{"compound": "BN", "space_group": "No. 216", "system": "in tension along [110], other stresses relaxed", "method": "r²SCAN", "remark": "past the first instability in r2SCAN", "min. phonon freq. (15% tensile strain, small-supercell q-points, excl. Γ acoustic modes, imaginary if < 0) [THz]": 12.16, "min. phonon freq. (17.5% tensile strain, small-supercell q-points, excl. Γ acoustic modes, imaginary if < 0) [THz]": 9.59}
{"compound": "GaAs", "space_group": "No. 216", "system": "in tension along [211], other stresses relaxed", "method": "r²SCAN", "min. phonon freq. (15% tensile strain, small-supercell q-points, excl. Γ acoustic modes, imaginary if < 0) [THz]": 2.01}
{"compound": "Ir", "space_group": "No. 225", "system": "in biaxial tension in (100), equal strains in the plane, free along its normal", "method": "r²SCAN", "remark": "past the first instability in r2SCAN", "minimum phonon frequency over q-points commensurate with a small supercell at a biaxial strain of 8% (excluding acoustic modes at Γ, imaginary given as negative) [THz]": -2.21, "minimum phonon frequency over q-points commensurate with a small supercell at a biaxial strain of 10% (excluding acoustic modes at Γ, imaginary given as negative) [THz]": -3.09}
{"compound": "AlN", "space_group": "No. 186", "system": "wurtzite structure, in compression along [2-1-10], other stresses relaxed", "method": "r²SCAN", "remark": "past the first instability in r2SCAN", "lowest vibrational frequency of a small supercell strained 16% in compression (rigid translations removed, imaginary shown as negative) [THz]": 3.59, "lowest vibrational frequency of a small supercell strained 18% in compression (rigid translations removed, imaginary shown as negative) [THz]": 3.12, "lowest vibrational frequency of a small supercell strained 28% in compression (rigid translations removed, imaginary shown as negative) [THz]": -19.42}